First-principles data

According to DD-r2SCAN, H_i–Ga_Si in quartz (silicon(IV) oxide) (P3221) (total magnetic moment 1 μB for q = -1 and 0 μB for q = -2, metastable configuration at q = -1) (remark: one charge is never the lowest (negative U); the pair isn't bound at some charges; such values missed their lab check) has a vertical photoluminescence energy for electron capture at charge -1 of 0.32 eV, an E_abs for electron photoemission to the conduction band from q = -2 (vertical) of 5.69 eV, a vertical optical emission energy, defect to valence band, charge -2 before capture of 4.89 eV and a vertical photoionization energy for hole emission from charge state -1 of 10.26 eV.
According to HISS, As_Hf in m-hafnium(IV) oxide (net magnetization 0 μB (q = +1), 1 μB (q = 0)) (remark: one charge is never the lowest (negative U); such values missed their lab check) has a vertical photoluminescence energy for electron capture at charge +1 of 0.63 eV and an E_abs for electron photoemission to the conduction band from q = 0 (vertical) of 5.52 eV.
At the r²SCAN level, V_N–Ge_Si in beta-trisilicon tetranitride (3-fold Si-coordinated N site, mean distance 1.73 Å, total magnetic moment 0 μB for q = +1 and 1 μB for q = 0, metastable configuration for q = +1) (remark: such energies were too low in their lab check) shows a vertical photoluminescence energy for electron capture at charge +1 of 2.09 eV, an E_abs for electron photoemission to the conduction band from q = 0 (vertical) of 3.99 eV, a vertical optical emission energy, defect to valence band, charge 0 before capture of 0.99 eV and a vertical photoionization energy for hole emission from charge state +1 of 2.90 eV.
According to HISS, H_i–V_Ga in indium gallium zinc oxide (P2/m) (ordered cations, spin moment of 1 μB in the -1 charge state and 0 μB in the -2 charge state) (remark: one charge is never the lowest (negative U); such values missed their lab check) has a vertical photoluminescence energy for electron capture at charge -1 of 0.80 eV, an E_abs for electron photoemission to the conduction band from q = -2 (vertical) of 3.38 eV, a vertical optical emission energy, defect to valence band, charge -2 before capture of 0.66 eV and a vertical photoionization energy for hole emission from charge state -1 of 3.24 eV.
According to HSE06, interstitial Sc in diamond cubic Si (Fd-3m) (net spin 1 μB at charge +2 and 2 μB at charge +1) (remark: the spin is unsure; such energies were too low in their lab check) has a vertical photoluminescence energy for electron capture at charge +2 of 0.53 eV, an E_abs for electron photoemission to the conduction band from q = +1 (vertical) of 0.65 eV, a vertical optical emission energy, defect to valence band, charge +1 before capture of 0.49 eV and a vertical photoionization energy for hole emission from charge state +2 of 0.61 eV.
According to HISS, Ag_Ga in β-gallium sesquioxide (C2/m) (6-fold O-coordinated Ga site, mean distance 2.00 Å, total magnetic moment 2 μB for q = 0 and 1 μB for q = -1) (remark: the host also self-traps holes; such values missed their lab check) has a vertical optical emission energy, defect to valence band, charge -1 before capture of 1.58 eV and a vertical photoionization energy for hole emission from charge state 0 of 3.80 eV.
At the HISS level, Te_O in m-zirconium(IV) oxide (4-fold Zr-coordinated O site, mean distance 2.21 Å, total magnetic moment 1 μB for q = +3 and 0 μB for q = +2, metastable configuration for q = +2) (remark: it has rearranged away from the named sites; one charge is never the lowest (negative U); the host also self-traps holes; such values missed their lab check) shows a vertical optical emission energy, defect to valence band, charge +2 before capture of 1.73 eV and a vertical photoionization energy for hole emission from charge state +3 of 4.40 eV.
According to r²SCAN, V_N–V_Ga in α-gallium mononitride (net magnetization 0 μB (q = 0), 1 μB (q = -1)) (remark: a lower electronic state was found; such energies were too low in their lab check) has a vertical photoluminescence energy for electron capture at charge 0 of 0.22 eV and a vertical photoionization energy for hole emission from charge state 0 of 2.15 eV.